DFT results

B3LYP-D4/C-PCM with 12 explicit outer waters run on TiO(OH)4²⁻ ion in water solution, square pyramidal, singlet finished: d_avg(Ti=O) = 1.695 angstrom, ⟨r(Ti–OOH)⟩ = 1.985 angstrom, mean number of hydrogen bonds accepted from the solute by outer-shell water molecules = 2.5, average number of H-bonds accepted from outer-shell waters = 9